Calculated properties

We ran r2SCAN on YNb2Al4 (I4/mmm) and found that its K0 is 120 GPa.
When TaTiVO6 (P42nm) is calculated with PET-OMat-S (machine-learned potential), the K0 is 209 GPa.
We ran MACE-MPA-0 (machine-learned potential) on Ni5Pt2Fe3 (P3m1) and found that its K0 is 191 GPa.
When Cu4TiSc (P4/mmm) is calculated with PET-OMat-S (machine-learned potential), the K0 is 117 GPa.
When V4C2InSn (P-6m2) is calculated with r2SCAN, the K0 is 156 GPa.
We ran PET-OMat-S (machine-learned potential) on Lu4InGaN2 (P-6m2) (on the lattice of Y4InGaN2) and found that its K0 is 61 GPa.
We ran PET-OMat-S (machine-learned potential) on SnCu2RhSc4 (R-3m) and found that its K0 is 89 GPa.
We ran PBEsol on Mg2InN (R-3m) and found that its K0 is 65 GPa.